Calculated properties

When gas-phase ligand exchange between Sn(CH3)Cl3 and Al(CH3)3 to form Sn(CH3)2Cl2 and Al(CH3)2Cl is calculated with transition-state theory with Eckart tunneling on PBE0-D3(BJ)//ωB97X-D3(BJ) (remark: not checked against measurements; overstated, as the saddle lies below the reactants), the base-10 logarithm of the limiting high-pressure rate constant k∞ in cm³ molecule⁻¹ s⁻¹ at 100 °C is -15.7, the base-10 logarithm of the limiting high-pressure rate constant k∞ in cm³ molecule⁻¹ s⁻¹ at 200 °C is -15.6, the base-10 logarithm of the limiting high-pressure rate constant k∞ in cm³ molecule⁻¹ s⁻¹ at 300 °C is -15.5 and the base-10 logarithm of the limiting high-pressure rate constant k∞ in cm³ molecule⁻¹ s⁻¹ at 400 °C is -15.4.
We ran transition-state theory with Eckart tunneling on PW6B95-D3(BJ)//ωB97X-D3(BJ) on the ligand-exchange reaction SiH(CH3)2(N(CH3)2) + BH3 → SiH2(CH3)(N(CH3)2) + BH2CH3 in the gas phase (remark: not checked against measurements; the pair may be trapped as a complex) and found that its base-10 logarithm of the limiting high-pressure rate constant k∞ in cm³ molecule⁻¹ s⁻¹ at 100 °C is -18.4, its base-10 logarithm of the limiting high-pressure rate constant k∞ in cm³ molecule⁻¹ s⁻¹ at 200 °C is -17.5, its base-10 logarithm of the limiting high-pressure rate constant k∞ in cm³ molecule⁻¹ s⁻¹ at 300 °C is -16.9 and its base-10 logarithm of the limiting high-pressure rate constant k∞ in cm³ molecule⁻¹ s⁻¹ at 400 °C is -16.5.
We ran transition-state theory with Eckart tunneling on r²SCAN-D4//ωB97X-D3(BJ) on the gas-phase abstraction Pt(CH3)2(cod) + Br → Pt(CH2)(CH3)(cod) + HBr (cod: 1,5-cyclooctadiene) (remark: not checked against measurements) and found that its base-10 logarithm of the limiting high-pressure rate constant k∞ in cm³ molecule⁻¹ s⁻¹ at 100 °C is -10.7, its base-10 logarithm of the limiting high-pressure rate constant k∞ in cm³ molecule⁻¹ s⁻¹ at 200 °C is -10.6, its base-10 logarithm of the limiting high-pressure rate constant k∞ in cm³ molecule⁻¹ s⁻¹ at 300 °C is -10.7 and its base-10 logarithm of the limiting high-pressure rate constant k∞ in cm³ molecule⁻¹ s⁻¹ at 400 °C is -10.8.
When the gas-phase protolysis Ru(MeCp)2 + HCOOH → Ru(HCOO)(MeCp) + MeCpH (MeCpH: 1-methylcyclopentadiene) is calculated with transition-state theory with Eckart tunneling on PBE0-D3(BJ)//ωB97X-D3(BJ) (remark: the same calculation in ωB97M-V missed its lab check on rates), the base-10 logarithm of the limiting high-pressure rate constant k∞ in cm³ molecule⁻¹ s⁻¹ at 100 °C is -38.3, the base-10 logarithm of the limiting high-pressure rate constant k∞ in cm³ molecule⁻¹ s⁻¹ at 200 °C is -33.1, the base-10 logarithm of the limiting high-pressure rate constant k∞ in cm³ molecule⁻¹ s⁻¹ at 300 °C is -29.8 and the base-10 logarithm of the limiting high-pressure rate constant k∞ in cm³ molecule⁻¹ s⁻¹ at 400 °C is -27.4.
When the gas-phase abstraction Sc(Me-amd)3 + OH → Sc(CH3NC(CH2)NCH3)(Me-amd)2 + H2O (Me-amd: N,N'-dimethylacetamidinate) is calculated with transition-state theory with Eckart tunneling on PW6B95-D3(BJ)//ωB97X-D3(BJ) (remark: not checked against measurements; overstated, as the saddle lies below the reactants), the base-10 logarithm of the limiting high-pressure rate constant k∞ in cm³ molecule⁻¹ s⁻¹ at 100 °C is -11.7, the base-10 logarithm of the limiting high-pressure rate constant k∞ in cm³ molecule⁻¹ s⁻¹ at 200 °C is -12.2, the base-10 logarithm of the limiting high-pressure rate constant k∞ in cm³ molecule⁻¹ s⁻¹ at 300 °C is -12.4 and the base-10 logarithm of the limiting high-pressure rate constant k∞ in cm³ molecule⁻¹ s⁻¹ at 400 °C is -12.6.
We ran transition-state theory with Eckart tunneling on PBE0-D3(BJ)//ωB97X-D3(BJ) on the gas-phase protolysis Rh(C2H4)2Cp + CH3CH2OH → Rh(CH3CH2O)(C2H4)2 + CpH (remark: the same calculation in ωB97M-V missed its lab check on rates) and found that its base-10 logarithm of the limiting high-pressure rate constant k∞ in cm³ molecule⁻¹ s⁻¹ at 100 °C is -33.4, its base-10 logarithm of the limiting high-pressure rate constant k∞ in cm³ molecule⁻¹ s⁻¹ at 200 °C is -29.7, its base-10 logarithm of the limiting high-pressure rate constant k∞ in cm³ molecule⁻¹ s⁻¹ at 300 °C is -27.2 and its base-10 logarithm of the limiting high-pressure rate constant k∞ in cm³ molecule⁻¹ s⁻¹ at 400 °C is -25.5.
When the gas-phase abstraction Ru(cymene)(chd) + CH3 → Ru(cyclo[C(CH(CH2)(CH3))CHCHC(CH3)CHCH])(chd) + CH4 (chd: 1,3-cyclohexadiene, cymene: p-cymene) is calculated with transition-state theory with Eckart tunneling on PBE0-D3(BJ)//ωB97X-D3(BJ) (remark: not checked against measurements), the base-10 logarithm of the limiting high-pressure rate constant k∞ in cm³ molecule⁻¹ s⁻¹ at 100 °C is -17.8, the base-10 logarithm of the limiting high-pressure rate constant k∞ in cm³ molecule⁻¹ s⁻¹ at 200 °C is -17.0, the base-10 logarithm of the limiting high-pressure rate constant k∞ in cm³ molecule⁻¹ s⁻¹ at 300 °C is -16.4 and the base-10 logarithm of the limiting high-pressure rate constant k∞ in cm³ molecule⁻¹ s⁻¹ at 400 °C is -15.9.
When the gas-phase ligand exchange MoO2(acac)2 + SiH3N(CH3)2 → MoO2(N(CH3)2)(acac) + SiH3OC(CH3)(CHC(CH3)(O)) (acac: acetylacetonate) is calculated with transition-state theory with Eckart tunneling on PW6B95-D3(BJ)//ωB97X-D3(BJ) (remark: not checked against measurements), the base-10 logarithm of the limiting high-pressure rate constant k∞ in cm³ molecule⁻¹ s⁻¹ at 100 °C is -27.7, the base-10 logarithm of the limiting high-pressure rate constant k∞ in cm³ molecule⁻¹ s⁻¹ at 200 °C is -25.5, the base-10 logarithm of the limiting high-pressure rate constant k∞ in cm³ molecule⁻¹ s⁻¹ at 300 °C is -24.1 and the base-10 logarithm of the limiting high-pressure rate constant k∞ in cm³ molecule⁻¹ s⁻¹ at 400 °C is -23.1.
We ran transition-state theory with Eckart tunneling on PBE0-D3(BJ)//ωB97X-D3(BJ) on gas-phase ligand exchange between MoO(CH3)3Cl and Al(CH3)3 to form MoO(CH3)4 and Al(CH3)2Cl (remark: not checked against measurements; a lower saddle may exist; overstated, as the saddle lies below the reactants) and found that its base-10 logarithm of the limiting high-pressure rate constant k∞ in cm³ molecule⁻¹ s⁻¹ at 100 °C is -12.7, its base-10 logarithm of the limiting high-pressure rate constant k∞ in cm³ molecule⁻¹ s⁻¹ at 200 °C is -13.3, its base-10 logarithm of the limiting high-pressure rate constant k∞ in cm³ molecule⁻¹ s⁻¹ at 300 °C is -13.6 and its base-10 logarithm of the limiting high-pressure rate constant k∞ in cm³ molecule⁻¹ s⁻¹ at 400 °C is -13.8.
When gas-phase ligand exchange between WHCl5 and BH3 to form WH2Cl4 and BH2Cl is calculated with transition-state theory with Eckart tunneling on ωB97M-V//ωB97X-D3(BJ) (ωB97X-V for some structures) (remark: not checked against measurements; in ωB97M-V at 300 °C it's limited by collisions, so only an upper bound; overstated, as the saddle lies below the reactants; another path may be far faster), the base-10 logarithm of the limiting high-pressure rate constant k∞ in cm³ molecule⁻¹ s⁻¹ at 100 °C is -9.2, the base-10 logarithm of the limiting high-pressure rate constant k∞ in cm³ molecule⁻¹ s⁻¹ at 200 °C is -9.2, the base-10 logarithm of the limiting high-pressure rate constant k∞ in cm³ molecule⁻¹ s⁻¹ at 300 °C is -9.2 and the base-10 logarithm of the limiting high-pressure rate constant k∞ in cm³ molecule⁻¹ s⁻¹ at 400 °C is -9.3.
When the gas-phase reaction Ru(cyclo[CHCHCHCHN])(EtCp) + Si(CH3)(OSiH3)3 → Ru(cyclo[CHCHCHCHN])(CH3) + Si(OSiH3)3(cyclo[C(CH2CH3)CHCHCHCH]) (second reactant: a molecular model of a methyl; surface modeled: a low-k organosilicate) is calculated with transition-state theory with Eckart tunneling on r²SCAN-D4//ωB97X-D3(BJ) (remark: not checked against measurements), the base-10 logarithm of the limiting high-pressure rate constant k∞ in cm³ molecule⁻¹ s⁻¹ at 100 °C is -58.6, the base-10 logarithm of the limiting high-pressure rate constant k∞ in cm³ molecule⁻¹ s⁻¹ at 200 °C is -49.2, the base-10 logarithm of the limiting high-pressure rate constant k∞ in cm³ molecule⁻¹ s⁻¹ at 300 °C is -43.6 and the base-10 logarithm of the limiting high-pressure rate constant k∞ in cm³ molecule⁻¹ s⁻¹ at 400 °C is -39.7.
We ran transition-state theory with Eckart tunneling on PW6B95-D3(BJ)//ωB97X-D3(BJ) on the protonolysis reaction ReF6(g) + HI(g) → ReF5I(g) + HF(g) (remark: the same calculation in ωB97M-V missed its lab check on rates; strong spin-orbit coupling is left out) and found that its base-10 logarithm of the limiting high-pressure rate constant k∞ in cm³ molecule⁻¹ s⁻¹ at 100 °C is -28.1, its base-10 logarithm of the limiting high-pressure rate constant k∞ in cm³ molecule⁻¹ s⁻¹ at 200 °C is -25.0, its base-10 logarithm of the limiting high-pressure rate constant k∞ in cm³ molecule⁻¹ s⁻¹ at 300 °C is -22.9 and its base-10 logarithm of the limiting high-pressure rate constant k∞ in cm³ molecule⁻¹ s⁻¹ at 400 °C is -21.4.
When gas-phase ligand exchange between CrO2Cl2 and SiH2I2 to form CrO2ClI and SiH2ClI is calculated with transition-state theory with Eckart tunneling on CCSD(T)//ωB97X-D3(BJ) (remark: not checked against measurements; its basis overbinds saddles with such heavy atoms, so the barrier is probably too low), the base-10 logarithm of the limiting high-pressure rate constant k∞ in cm³ molecule⁻¹ s⁻¹ at 100 °C is -28.2, the base-10 logarithm of the limiting high-pressure rate constant k∞ in cm³ molecule⁻¹ s⁻¹ at 200 °C is -25.5, the base-10 logarithm of the limiting high-pressure rate constant k∞ in cm³ molecule⁻¹ s⁻¹ at 300 °C is -23.7 and the base-10 logarithm of the limiting high-pressure rate constant k∞ in cm³ molecule⁻¹ s⁻¹ at 400 °C is -22.4.
We ran transition-state theory with Eckart tunneling on PBE0-D3(BJ)//ωB97X-D3(BJ) on the gas-phase addition reaction of WO2Cl2 with HBr giving WO(OH)BrCl2 (remark: not checked against measurements; part of the path wasn't followed, so the barrier may be higher; may be far slower at low pressure) and found that its base-10 logarithm of the limiting high-pressure rate constant k∞ in cm³ molecule⁻¹ s⁻¹ at 100 °C is -16.9, its base-10 logarithm of the limiting high-pressure rate constant k∞ in cm³ molecule⁻¹ s⁻¹ at 200 °C is -16.3, its base-10 logarithm of the limiting high-pressure rate constant k∞ in cm³ molecule⁻¹ s⁻¹ at 300 °C is -15.8 and its base-10 logarithm of the limiting high-pressure rate constant k∞ in cm³ molecule⁻¹ s⁻¹ at 400 °C is -15.4.
When the protonolysis reaction Ti(CH3)Cl3(g) + N2H4(g) → Ti(NH2NH)Cl3(g) + CH4(g) is calculated with transition-state theory with Eckart tunneling on PBE0-D3(BJ)//ωB97X-D3(BJ) (remark: the same calculation in ωB97M-V missed its lab check on rates), the base-10 logarithm of the limiting high-pressure rate constant k∞ in cm³ molecule⁻¹ s⁻¹ at 100 °C is -16.9, the base-10 logarithm of the limiting high-pressure rate constant k∞ in cm³ molecule⁻¹ s⁻¹ at 200 °C is -16.5, the base-10 logarithm of the limiting high-pressure rate constant k∞ in cm³ molecule⁻¹ s⁻¹ at 300 °C is -16.2 and the base-10 logarithm of the limiting high-pressure rate constant k∞ in cm³ molecule⁻¹ s⁻¹ at 400 °C is -16.0.
We ran transition-state theory with Eckart tunneling on PW6B95-D3(BJ)//ωB97X-D3(BJ) on the gas-phase ligand exchange Ti(N(CH3)2)3Cp + AlCl3 → Ti(N(CH3)2)2CpCl + Al(N(CH3)2)Cl2 (remark: not checked against measurements; in ωB97M-V at 300 °C it's limited by collisions, so only an upper bound; overstated, as the saddle lies below the reactants) and found that its base-10 logarithm of the limiting high-pressure rate constant k∞ in cm³ molecule⁻¹ s⁻¹ at 100 °C is -9.6, its base-10 logarithm of the limiting high-pressure rate constant k∞ in cm³ molecule⁻¹ s⁻¹ at 200 °C is -9.6, its base-10 logarithm of the limiting high-pressure rate constant k∞ in cm³ molecule⁻¹ s⁻¹ at 300 °C is -9.5 and its base-10 logarithm of the limiting high-pressure rate constant k∞ in cm³ molecule⁻¹ s⁻¹ at 400 °C is -9.5.